crystal & space group & case & functional & remark & result \\
\hline
Mg2Ag2In & P4/mbm & Ga substituting for In, 1 in 6 & r²SCAN & doubtful & density of states within about 0.4 eV of the Fermi energy 0.253 states/eV per atom \\
Sc$_2$AlN & P6$_3$/mmc & - & WC & - & density of states within about 0.4 eV of the Fermi energy 0.581 states/eV per atom \\
Ba$_2$SiS$_5$ & Cm & - & AM05 & - & calculated band gap 1.5 eV \\
MgYCu & P-62m & - & PBEsol & - & bulk modulus B 65 GPa \\
PtSO$_4$ & Cmcm & - & PBE0-1/3 & - & volume 11 Å³/atom \\
CuNiAl12 & R-3 & - & PET-OMat-S (machine-learned potential) & - & elastic stiffness c44 32.53 GPa; highest Γ-point phonon frequency of the simulation cell 353.4 cm^-1; formation energy referenced to the R$\bar{3}$ phases of NiAl$_6$ and CuAl$_6$ 2.313 meV/atom; ν$_{VRH}$ 0.361; isotropic aggregate V$_P$ 6.089 km/s; polycrystalline transverse sound velocity 2.837 km/s \\
Ga4B4P5TeSb2 & P1 & middle pair & LDA & doubtful: it includes the strain energy of another functional's geometry & E(pair) − E(isolated defects) 0.315 eV \\
K2CuP & Cmcm & neutral Cu-on-P antisite, 32-atom cell, from the pure elements & SevenNet-0+D3(BJ) (machine-learned potential) & - & energy of formation 2.9 eV \\